Simulation summary

compound; symmetry; case; method; result
hexagonal ZrMn6AlSn5; No. 187; neutral point defect Zr(Sn) (site 1 of 4), supercell of 39 atoms; PBEsol+DMFT; "largest long-lived d-shell local moment in the paramagnetic state 2.239 μ_B; maximum equal-time d-shell moment 2.810 μ_B"
monoclinic Ge3Sn2SiN8; No. 6; point defect Bi(Sn) (site 1 of 2), substitution level 1/4; r²SCAN; "net magnetic moment of the simulation cell (spin only) 0.925 μ_B; maximum atom-resolved spin moment 0.198 μ_B"